Calculated properties

Crystal & Space group & Functional & Remark & Result \\
\hline
Fm-3m Li2S(110) on I-42d CuInS2(110) & - & r2SCAN+rVV10 & - & work of separation 1.19 J/m²; shortest distance across 2.35 Å; interface dipole -1.12 eV \\
cubic rubidium fluoride (100)/orthorhombic RbO(011) interface, lattice match 2 & - & r2SCAN+rVV10 & - & work of separation 0.288 J/m²; shortest distance across 2.82 Å; interface dipole 0.177 eV \\
orthorhombic yttrium orthoaluminate (100)/orthorhombic scandium aluminate (001) interface & - & r2SCAN+rVV10 with HSE06 band edges & - & valence offset (film less substrate) -0.482 eV; conduction offset (film less substrate) 0.338 eV \\
rhombohedral bismuth magnesium indium oxide BiMg2InO6 & R3, #146 & HSE06 & - & complexity factor of the electrons in HSE06 1; electron mass in HSE06, in the lightest direction 0.36 mₑ; electron mass in HSE06, in the heaviest direction 0.37 mₑ; assured complexity factor of the electrons in HSE06 1; assured density-of-states mass of the electrons in HSE06 0.35 mₑ; least vertical distance from the electrons' band to the next, near its edge, in HSE06, up to 5 eV 4.29 eV \\
PbGa4O8 & C2/m & HSE06 & - & theoretical least direct gap 3.18 eV; theoretical band gap with spin-orbit coupling 3.06 eV \\
tetragonal Si3Ge(112) [diamond structure (110)]/tetragonal InGaP2(112) [zincblende (110)] interface & - & r2SCAN+rVV10 with HSE06 band edges & - & valence offset (film less substrate) 0.371 eV; conduction offset (film less substrate) -0.585 eV \\
sodium niobate/lanthanum aluminate heterostructure, strained to LaAlO3 (001) & - & a dielectric-dependent hybrid + SOC & - & hole barrier from the first layer into the second -0.0846 eV; theoretical first layer's gap 3.53 eV; theoretical second layer's gap 5.68 eV \\
Fm-3m KF(100) on Cmc21 K2S3(010) & - & r2SCAN+rVV10 with HSE06 band edges & - & valence offset (film less substrate) -4.17 eV; conduction offset (film less substrate) 1.87 eV \\
vanadium(110) bonded to Ti-terminated 312 MAX-structured titanium aluminum carbide 312 (0001) & - & r2SCAN+rVV10 & - & spacing 2.42 Å \\
tetragonal lutetium phosphate (100)/rhombohedral RbYS2(0001) interface & - & r2SCAN+rVV10 with HSE06 band edges & - & valence offset (film less substrate) -6.08 eV; conduction offset (film less substrate) -1.01 eV \\
orthorhombic magnesium indium tin nitride MgIn2SnN4 & Pmn21, #31 & an estimate of the branch point (r2SCAN) & - & height of the branch point above the valence-band top 1.63 eV \\
P63/mmc Sr(0001) on Fm-3m KCl(100) & - & r2SCAN+rVV10 & - & shortest distance across 3.25 Å; interface dipole 1.53 eV \\
cubic indium arsenide (110)/rhombohedral NaScO2(10-14) interface & - & r2SCAN+rVV10 & - & work of separation 0.403 J/m²; shortest distance across 2.18 Å; interface dipole 1.26 eV \\
orthorhombic dicobalt silicide (001)/hexagonal aluminum nitride (11-20) interface & - & r2SCAN+rVV10 with HSE06 band edges & this method failed a lab check: a barrier's change between two metals on one substrate & electron barrier 2.82 eV; hole barrier 2.83 eV \\
cubic sodium chloride (100)/tetragonal strontium disulfide (112) interface, lattice match 3 & - & r2SCAN+rVV10 with HSE06 band edges & - & valence offset (film less substrate) -3.60 eV; conduction offset (film less substrate) 0.707 eV \\
cubic gallium nitride (110)/trigonal calcium magnesium nitride (0001) interface & - & r2SCAN+rVV10 & - & work of separation 1.83 J/m²; shortest distance across 2.02 Å; interface dipole 1.95 eV \\
2D heterostructure ZrSSe/Mo0.25W0.75Se2 & - & r2SCAN+rVV10 with HSE06 band edges & - & electron barrier from the lower sheet into the upper -1.29 eV \\
tetragonal ruthenium dioxide (110)/cubic NdHg(110) interface, lattice match 2 & - & r2SCAN+rVV10 & - & work of separation 3.59 J/m²; shortest distance across 2.22 Å; contact potential 2.04 eV \\
cubic barium stannate (110)/orthorhombic calcium stannate (001) interface & - & r2SCAN+rVV10 with HSE06 band edges & - & valence offset (film less substrate) -0.00258 eV; conduction offset (film less substrate) -1.63 eV \\
β-Al0.25Ga1.75O3/β-Al1.5Ga0.5O3 heterostructure, strained to β-Al1.25Ga0.75O3 (001) & - & a dielectric-dependent hybrid + SOC & - & electron barrier from the first layer into the second 1.23 eV; theoretical first layer's gap 5.49 eV; theoretical second layer's gap 6.97 eV \\
P-3m1 MgCl2(0001) on R-3 SbI3(0001), fit 2 & - & r2SCAN+rVV10 with HSE06 band edges & - & valence offset (film less substrate) -2.69 eV; conduction offset (film less substrate) 2.13 eV \\
RaLaFe2O5 & Pmma & r²SCAN & - & formation energy -2.49 eV/atom \\
hexagonal cadmium selenide (10-10)/tetragonal gadolinium vanadate (100) interface & - & r2SCAN+rVV10 & - & work of separation 0.318 J/m²; shortest distance across 2.39 Å; interface dipole 0.402 eV \\
Pnma PtSi(100) on P63mc AlN(0001)B, fit 3 & - & r2SCAN+rVV10 & this method failed a lab check: work of separation & work of separation 2.68 J/m² \\